DFT results

an O vacancy in amorphous InGaZnO4 of low density (5.53 g/cm³), 168-atom sample no. 7; DD-PBE0 (remark: a learned potential made the glass; not checked against measurements; corrected for the glass's own relaxation); transition level below conduction band (+2/0, between each charge's most stable site) 0.41 eV